Computed values

Within DFT-PBEsol, Sr₃Ag₂Mg₂P₄ [No. 164] (-2% biaxial strain parallel to (101̄0)) is found to have a lowest Γ-point phonon frequency excluding acoustic modes (imaginary reported as negative) of 59.13 cm^-1.

Within SevenNet-0 (machine-learned potential), AuGaSSe [No. 24] (lattice fixed to that of AgGaSSe) is found to have a lowest Γ-point phonon frequency excluding acoustic modes (imaginary reported as negative) of -29.59 cm^-1.

TiTaGaAl [No. 47] was studied in DFT-r2SCAN, where its lowest Γ-point phonon frequency excluding acoustic modes (imaginary reported as negative) equals 152.4 cm^-1.

Au₃AlGa₂O₆ [No. 12] (lattice fixed to that of Ag₃AlGa₂O₆) was studied in MACE-MPA-0 (machine-learned potential), where its lowest Γ-point phonon frequency excluding acoustic modes (imaginary reported as negative) equals 77.60 cm^-1.

Within DFT-r2SCAN, Ti₃Mo₂Ge₃C₈ [No. 156] (lattice fixed to that of Ti₃Mo₂Si₃C₈) is found to have a lowest Γ-point phonon frequency excluding acoustic modes (imaginary reported as negative) of 30.49 cm^-1.

Within DFT-r2SCAN, MoSiGe [No. 153] (+1.5% biaxial strain parallel to (0001)) is found to have a lowest Γ-point phonon frequency excluding acoustic modes (imaginary reported as negative) of 149.7 cm^-1.

Within DFT-HSE06, ZnZrRuRh [No. 216] is found to have a lowest Γ-point phonon frequency excluding acoustic modes (imaginary reported as negative) of 180.1 cm^-1.

MgHgZn₃Se₅ [No. 160] was studied in PET-MAD-S 1.6 (machine-learned potential), where its lowest Γ-point phonon frequency excluding acoustic modes (imaginary reported as negative) equals 24.03 cm^-1, its Tr(κ_L)/3 at 300 K equals 2.316 W/(m·K), its lattice thermal conductivity perpendicular to the c axis at 300 K equals 3.167 W/(m·K), its lattice thermal conductivity κ_L along c at 300 K equals 0.613 W/(m·K) and its Tr(κ_L)/3 at 300 K with zero isotopic mass variance equals 2.418 W/(m·K).